| Formula | Symmetry | Theory | Remark | DOS within ~0.2 eV of EF [states/eV per atom] |
|---|---|---|---|---|
| Ba2Rh2Zn | R-3m | DFT (LDA) | - | 0.775 |
| gallium bismuthide (GaBi) | #87 | v2-sregTM | doubtful | 0.492 |